| formula | system | method | shortest Cl-Ir distance [Å] | Bader charge of the Cl solute [e] | expansion normal to the boundary, relative to the clean one [Å] |
|---|---|---|---|---|---|
| Cl at the Σ3 (111)[1-10] symmetric tilt grain boundary (coherent twin) in fcc Ir | substituting for Ir, 3.12 solute atoms per nm² | r2SCAN | 2.33 | -0.33 | 0.08 |